Calculated properties

Crystal	Symmetry	Method	Remark	Result
tetragonal MgHgPb2P4	I-4	PBEsol	-	lowest zone-center optical phonon frequency (negative if imaginary) 42.02 1/cm; κ_L along the c axis at 300 K 4.147 W/(m·K)
rhombohedral In3Ga2AsP4	R3m	PBEsol	doubtful: the gap is so narrow that the bands may be crossed or inverted	theoretical minimum vertical band gap 0.139 eV